Computed values

the (20-21) Ca2Al3Si surface (P6/mmm) (slab: large) was studied in RPBE, where its adsorption energy of O by RPBE equals -2.12 eV.
Within RPBE, the (010) Hf2ZnN surface (Cmcm) is found to have an adsorption energy of O by RPBE of -1.63 eV.
Within RPBE, the (10-12) surface of MnCuGa (P63/mmc) is found to have an adsorption energy of O by RPBE of -0.005 eV.
Within RPBE, TaW (Cmmm) is found to have an adsorption energy of O by RPBE of -1.87 eV, an adsorption energy of C by RPBE of 0.73 eV and an adsorption energy of C less that of O by RPBE of 2.61 eV.
The (001) surface of Fe5Si2B (I4/mcm) was studied in RPBE, where its adsorption energy of O by RPBE equals -0.359 eV.
Within RPBE, the (110) L21 Co2FeGe surface is found to have an adsorption energy of O by RPBE of 0.031 eV.
Within RPBE, the (100) surface of Cr3Al (Pm-3n) (remark: relaxed again to a volume 15% smaller than its try's) is found to have an adsorption energy of O by RPBE of -1.71 eV, an adsorption energy of C by RPBE of 1.39 eV and an adsorption energy of C less that of O by RPBE of 3.10 eV.
The (112) surface of Cu3FeS4 (I-42m) was studied in RPBE, where its adsorption energy of O by RPBE equals 1.63 eV, its adsorption energy of OH by RPBE equals 0.38 eV and its adsorption energy of O less that of OH by RPBE equals 1.25 eV.